Q: What does harmonic transition-state theory on RPBE//rev-vdW-DF2 give for the reaction CH3NCH2* + O* → CH3NCH* + OH* on the Mo(110) surface (remark: a lower path, on which other bonds change too, may exist)?
A: The log10 of the site-normalized forward rate constant in s⁻¹ at unit coverages, 200 °C is -3.0, the log10 of the site-normalized forward rate constant in s⁻¹ at unit coverages, 300 °C is -0.2, the log10 of the site-normalized forward rate constant in s⁻¹ at unit coverages, 400 °C is 1.8 and the log10 kb (s⁻¹ per site, unit coverages) at 300 °C is 4.1.

Q: What does harmonic transition-state theory on RPBE//rev-vdW-DF2 give for the bond scission of adsorbed Ru(C2H5)Cl3 that gives Ru(C2H4)Cl3* and H* on ruthenium (0001)?
A: The log10 of the forward rate constant in s⁻¹ at 200 °C is 4.9, the log10 of the forward rate constant in s⁻¹ at 300 °C is 6.3, the log10 of the forward rate constant in s⁻¹ at 400 °C is 7.3 and the log10 kb (s⁻¹ per site, unit coverages) at 300 °C is 4.6.

Q: What does harmonic transition-state theory on rev-vdW-DF2 give for the bond scission of adsorbed CO2 that gives CO* and O* on rhodium (111) (remark: this method missed its lab check on barriers)?
A: The log10 of the forward rate constant in s⁻¹ at 200 °C is 6.3, the log10 of the forward rate constant in s⁻¹ at 300 °C is 7.0, the log10 of the forward rate constant in s⁻¹ at 400 °C is 7.6, the log10 kb (s⁻¹ per site, unit coverages) at 300 °C is 0.6 and the log10 of the fraction of gas-phase collisions with the surface that lead to reaction at 300 °C is -5.4.